Crystal & System & Method & Remark & Result \\
\hline
β-Si3N4(0001) with 6.0 NH2 and 6.0 NH per nm² & etch step (*N)2(*NH)Sn(NH2) + HF(g) + H2O(g) → (*N)2(*NH)SnF + H2O(g) + NH3(g) (HF replacing NH2, with H2O as the proton's relay; Sn in place of the reacting Si atom), 1.50 nm² cell & HSE06-D3(BJ)//r²SCAN+rVV10 with a CCSD(T) cluster correction & r2SCAN+rVV10 missed its lab check on barriers & activation barrier (from an intermediate) 0.36 eV; ΔE‡ measured from the separated reactants -0.64 eV; reverse barrier height (from an intermediate state) 0.79 eV; overall reaction barrier, taken as the greatest climb from any state to a later one on the energy profile including desorption 0.90 eV \\
α-cristobalite SiO$_{2}$(101) surface with 4.9 single silanols/nm² & etch step (*O)3Si(CF3) + HF(g) + H2O(g) → (*O)2SiF(CF3) + *OH + H2O(g) (HF breaking the Si-O back bond, with H2O as the proton's relay), 1.63 nm² cell & RPBE//r²SCAN+rVV10 & r2SCAN+rVV10 missed its lab check on barriers; a lower path may exist; the saddle may be that of another motion & E$_{a}$ (from the adsorbed state) 1.98 eV; ΔE‡ measured from the separated reactants 1.18 eV \\
H-covered Si(001)-2×1 & reaction Si2H6(g) + H* → Si2H5* + H2(g) (exchange with a surface group; the molecule's Si atom gives one of its own H atoms to the leaving group, and takes the surface's) at a surface Ge atom next to Ge, 2.36 nm² cell & ωB97M-V//r²SCAN+rVV10 & not checked against measurements & E$_{a}$ from the adsorbed state 2.34 eV; apparent barrier referenced to separated reactants 1.84 eV; reverse barrier height with respect to the products in their adsorbed state 2.36 eV; energetic span of the reaction path, desorption included (largest rise from any state to a later one) 2.34 eV \\
Si(100)-(2×1), with one H on each dimer atom, carrying the product of Si-H* + RuCpEt(CO)2 → Si-RuEt(CO)2* + CpH & reaction RuEt(CO)2* + H2 → RuH(CO)2* + C2H6 (with further changes of bonds), 1.18 nm² cell & r²SCAN+rVV10 & not checked against measurements; a lower path may exist; includes a rearrangement of the surface & activation barrier relative to the adsorbed state 0.74 eV \\
amorphous Hf2Si2O5N2 & reaction Si-N + NH3 → Si-NH2 + H-N of one molecule with one Si-N bond, at one 1.69 Å bond picked as typical, with the attacked Si bonded to 2 O and 2 N, and the leaving N to 3 Si at angles of 120° and 151° to the bond & r²SCAN on r²SCAN+rVV10 geometries & barely checked against measurements; a learned potential made the glass; other bonds change too; probably about 0.2 eV too low, to judge by coupled cluster on molecules; the search is unsure in glasses with a metal; includes the molecule's move from another atom, where it may react more easily; the attacked bond doesn't fully break & activation energy relative to the molecule's lowest-energy state next to the bond 3.88 eV \\
bare TiN(100) slab & reaction ZrCl4 → ZrCl3* + Cl* at a full inhibitor layer of butanethiol (bound by BuSH → C4H9S* + ½ H2; 5.6 per nm²), less one molecule per cell,, 1.78 nm² cell & rev-vdW-DF2//r²SCAN+rVV10 & not checked against measurements; an unconfirmed saddle; its electronic state is in doubt; the inhibitors move aside, over an unknown barrier; the reference layer relaxed to a lower form & activation barrier relative to the adsorbed state 1.35 eV \\
pristine Co(0001) surface & etch step CH3F(g) → CH3 (on 3 Co) + F (on 3 Co) (CH3F breaking its C-F bond), 0.84 nm² cell & r²SCAN+rVV10 & not checked against measurements & E$_{a}$ from the adsorbed state 1.00 eV; energy of the TS referenced to the separated reactants 0.67 eV; reverse barrier 2.63 eV; largest cumulative energy rise between any state and a later one on the reaction pathway 1.00 eV \\
amorphous HfO$_{2}$ with 6.7 F/nm² & ligand transfer F* + Zn(C2H5)2 → C2H5* + ZnF(C2H5), which hands C2H5 to a top Hf atom (originally bonded to 5 F and 1 O), 1.19 nm² cell & HSE06-D3(BJ)//r²SCAN+rVV10 & r2SCAN+rVV10 missed its lab check on barriers; a higher saddle may lie on the way; one patch of a glass that a learned potential made; the barrier may be largely the molecule's release from another site; the surface is metastable, as it has a lower form & E$_{a}$ from the adsorbed state 1.38 eV; energy of the TS referenced to the separated reactants 0.11 eV; energy barrier of the back reaction from the adsorbed products 0.32 eV; effective barrier including desorption, defined as the largest rise from any state to a later state 2.25 eV \\
amorphous InGaZnO4 with 6.9 OH per nm² & reaction O-SiH2(NHtBu)* + H2O → O-SiH2(OH)* + tBuNH2 (co-reactant's ligand exchange; following O-H* + SiH2(NHtBu)2 → O-SiH2(NHtBu)* + tBuNH2; the grafted Si is bonded to one O of the surface), 1.16 nm² cell & r²SCAN+rVV10 & this method missed its lab check on barriers; one patch of a glass that a learned potential made & E$_{a}$ from the adsorbed state 0.45 eV; apparent barrier referenced to separated reactants -0.26 eV; reverse barrier height with respect to the products in their adsorbed state 0.77 eV; energetic span of the reaction path, desorption included (largest rise from any state to a later one) 0.61 eV \\
hydroxylated α-Al2O3(0001), with 15.3 bridging OH per nm² & reaction (O)2AlMe* + H2O → (O)2Al(OH)* + CH4 (co-reactant's ligand exchange; following O-H* + AlMe3 → O-AlMe2* + CH4 and then O-H* + O-AlMe2* → (O)2AlMe* + CH4; the grafted Al is bonded to one Al, two O and one OH of the surface), 1.37 nm² cell & r²SCAN+rVV10 & this method missed its lab check on barriers; a higher saddle may lie on the way & E$_{a}$ from the adsorbed state 1.16 eV; apparent barrier referenced to separated reactants 0.48 eV; reverse barrier height with respect to the products in their adsorbed state 1.61 eV \\
a-MoO$_{3}$ with 4.1 OH/nm² (Mo native oxide model) & reaction Ru(tmm)(CO)3 → Ru(tmm)(CO)2* + CO (Ru(tmm)(CO)3 = tricarbonyl(trimethylenemethane)ruthenium) at a full inhibitor layer of acetic acid (bound by AcOH + OH* → C2H3O2* + H2O; 4.1 per nm²), 1.46 nm² cell & optB88-vdW//r²SCAN+rVV10 & not checked against measurements; a structure isn't fully relaxed; from a constrained structure, not a true saddle; one patch of a glass that a learned potential made; the reference layer relaxed to a lower form & activation barrier relative to the adsorbed state 1.70 eV \\
pristine Ru(0001) surface & reaction InMe3 → InMe2* + Me* (dissociative adsorption), 1.01 nm² cell & r²SCAN+rVV10 & this method missed its lab check on barriers; no saddle was found & ΔE‡ (from the start of the path) 0.00 eV \\